DFT results

| Crystal | Case | Theory | Final-state Si–O bond length (new bond) [angstrom] |
|---|---|---|---|
| hydroxylated monoclinic HfO2(-111), with 2.3 terminal OH and 2.3 bridging OH per nm² | reaction O-H* + Si2H6 → O-SiH3* + SiH4 (first ligand exchange), 1.31 nm² cell | r2SCAN+rVV10 | 1.63 |